DFT results

Pt₂Pd₂SeS₃ (P4̄m2) / DFT (r2SCAN) / solar-weighted absorptance of an optically thick sample: 59 % / daylight transmittance of a 10 nm film: 29 % / hyperbolic bandwidth: 0.00 eV / average interband ε₂ between 800 and 2500 nm: 3.1
SnAlTlTe₃ (Cmcm) / r2SCAN+rVV10 / d_NN(Al–Te): 2.60 Å / d_NN(Sn–Te): 3.13 Å / d_NN(Tl–Te): 3.48 Å
Ag₉Ca₂Sr (R3̄m) / DFT (r2SCAN) / real part of the relative permittivity at 633 nm: -14 / Im(ε) at 633 nm: 4.9
MnK₃S₃ (P2₁/c) / r2SCAN+rVV10 / average volume per atom: 27 Å^3/atom